Simulation summary

[HISS+SOC] CuNb (space group Cmcm, no. 63), lattice fixed to that of NbIr: density of states within about 0.2 eV of the Fermi level = 0.646 states/eV per atom, mean Fermi velocity = 3.597 10⁵ m/s
[GGA-PBEsol] ruthenium(III) oxide (space group Immm, no. 71): volume = 11 Å³ per atom
[r2SCAN+rVV10] Ir10NiAg (space group I4/mmm): volume = 14 Å³ per atom
[GGA-PBEsol] disilicon dinitride oxide (space group Cmc21, no. 36): lowest optical phonon at the zone centre (negative if imaginary) = 175.2 cm⁻¹, mean lattice thermal conductivity at 300 K = 76.96 W/(m K), mean lattice thermal conductivity at 300 K with a single isotope of each element = 78.12 W/(m K)